DFT results

Task: estimate the r2SCAN result for Pb substituting for Si (site 3 of 3) in open-framework Si (Si24) (Cmcm) (1 in 60).
Answer: length of lattice vector a 3.846 Å, unit-cell edge length b 10.75 Å, lattice parameter c 12.78 Å, average nearest-neighbor distance at the 4-coordinate dopant site 2.580 Å and change in cell volume per atom 1.403 %